Calculated properties

At the DFT-r2SCAN level, MgTa2N3 (space group P63/mcm) shows a density of 11.60 g/cm³, an energy above competing phases of -64 meV/atom, a cohesive energy of 6.74 eV/atom and a states at Fermi level of 0.00 per eV per atom.